DFT results

Ga<sub>2</sub>PtCaO<sub>5</sub> (space group P2<sub>1</sub>/m) by r²SCAN → density 6.93 g/cm³, energy above competing phases 68 meV/atom, cohesive energy 5.04 eV/atom
VCr<sub>6</sub>MnTe<sub>12</sub> (space group P312) by r²SCAN → density 6.25 g/cm³, energy above competing phases -6 meV/atom, cohesive energy 3.30 eV/atom, states at Fermi level 0.17 per eV per atom
VNb<sub>2</sub>N<sub>3</sub> (space group P-6m2) by r²SCAN → density 7.53 g/cm³, energy above competing phases 47 meV/atom, cohesive energy 6.61 eV/atom, states at Fermi level 0.33 per eV per atom
Ni3ZrO5 (space group P21/c) by r2SCAN+U → density 6.34 g/cm³
MgY<sub>2</sub>SiO<sub>6</sub> (space group P2<sub>1</sub>) by r2SCAN+U → density 4.40 g/cm³
CuGe2Sb2 (space group I41/amd) by r2SCAN+rVV10 → density 5.89 g/cm³, energy above competing phases 85 meV/atom, cohesive energy 3.48 eV/atom, states at Fermi level 0.23 per eV per atom
NiPt (space group R-3m) by r²SCAN → density 15.74 g/cm³, energy above competing phases 19 meV/atom, cohesive energy 5.28 eV/atom, states at Fermi level 0.61 per eV per atom
Ba2ReO3N (space group Cmcm) by r²SCAN → density 8.07 g/cm³, energy above competing phases -12 meV/atom, cohesive energy 5.73 eV/atom, states at Fermi level 0.32 per eV per atom